{"formula": "KAs4N3O6", "sg": "P6/mmm", "xc": "rev-vdW-DF2", "volume [Å³/atom]": 16.3}
{"formula": "LaAgRb2Cl6", "sg": "Fm-3m", "xc": "HSE06@PBE", "computed band gap [eV]": 4.88}
{"formula": "In2PbF4", "sg": "I4/mmm", "xc": "evGW0@r2SCAN", "computed smallest direct gap [eV]": 3.516, "median energy of the optical transitions [eV]": 5.663}
{"formula": "In5Gd3O12", "sg": "Ia-3d", "xc": "HSE06", "computed band gap [eV]": 3.38}
{"formula": "SnIn2GeTe4", "sg": "P1", "xc": "r²SCAN", "computed band gap [eV]": 0.00}
{"formula": "Sn2Mo5V", "sg": "P-4m2", "xc": "r²SCAN", "formation energy [eV/atom]": 0.00}
{"formula": "InBa2P2", "sg": "Cmc2_1", "case": "+1.5% isotropic strain within the (001) plane", "xc": "PBEsol", "energy relative to the unstrained cell [meV/atom]": 1.841, "mean in-plane stress, positive in tension [GPa]": 0.659}
{"formula": "CdCs2ClI3", "sg": "Immm", "xc": "r²SCAN", "bulk modulus [GPa]": 15}
{"formula": "PdZrSi", "sg": "Pnma", "case": "at 2 GPa", "xc": "PET-MAD-S 1.6+D3(BJ) (machine-learned potential)", "volume [Å³/atom]": 16.0}
{"formula": "Pt10TiHf", "sg": "C2/m", "xc": "SevenNet-l3i5 (machine-learned potential)", "volume [Å³/atom]": 15.8}
{"formula": "HfIrSn", "sg": "F-43m", "xc": "PET-OMat-S (machine-learned potential)", "formation energy [eV/atom]": -0.68}
{"formula": "Ag2Te3", "sg": "Fdd2", "xc": "HSE06", "computed smallest direct gap [eV]": 0.961}